## digallium pentatelluride (No. 87), uniaxial [001] strain of -2.4%
r²SCAN+D4 results
ε∞ (isotropic average): 12.16
directionally averaged long-wavelength refractive index: 3.487

## InCu₂Mg₃ (No. 123)
DFT (PBEsol) results
DOS within ~0.2 eV of EF: 0.301 states/eV per atom

## MgCu2GeTe4 (I-42m)
B1WC results
calculated minimum vertical band gap: 0.927 eV

## Fe2Ni3Pd (P4/mmm)
DFT (PBEsol) results
single-crystal elastic constant C13: 172.0 GPa
single-crystal elastic constant C33: 298.6 GPa
single-crystal elastic constant C44: 124.1 GPa
maximum site-projected spin moment: 2.673 μ_B
Poisson's ratio (Hill): 0.312
aggregate compressional wave velocity VP: 5.929 km/s